Crystal & Symmetry & System & Functional & Specific surface energy [J m-2] \\
\hline
Lu3Pt5(11-21) surface & P-62m & - & r2SCAN & 1.4 \\
Ag8PbCd15Ga8S32 & P1 & (01-1) surface & r2SCAN & 0.3 \\
Li2O3Ta(101) surface & Immm & - & r2SCAN & 1.0 \\
dreyerite (bismuth vanadate) & - & (301) face & r2SCAN & 0.5 \\
AuLaSi3Sr(110) surface & Fmmm & - & r2SCAN & 1.0 \\
SrCu2SiSe4 & I222 & (001) surface & r2SCAN & 0.3 \\
Gd3O6Y(0001) surface & R-3 & - & r²SCAN+rVV10 & 1.4 \\
Rb3YO3 & C2/m & (021) surface & r2SCAN & 0.3 \\
6R-calcium disilicide(01-12) surface & R-3m & - & r2SCAN & 1.0 \\
B2Co2Ta(114) surface & I4/mmm & non-spin-polarized & r2SCAN & 3.3 \\
LaMg5Zn2(010) surface & Immm & - & r2SCAN & 0.9 \\
Pd5Se2(20-1) surface & C2/c & - & r2SCAN & 0.7 \\